r²SCAN+rVV10 gives the Au_3 cluster on a 1T-SnS2 monolayer (minimum-energy surface-parallel geometry) (remark: the flat form may be barely stable, or a saddle) a d_min(Au-Au) in the cluster of 2.62 Å, a shortest adsorbate–S(surface) distance of 2.49 Å, a Σq_Bader over the cluster atoms of 0.14 e, a net Hirshfeld spin moment of the cluster of 0.5 μB and an adhesion energy relative to the free cluster frozen in its supported geometry (positive = bound) of 1.79 eV.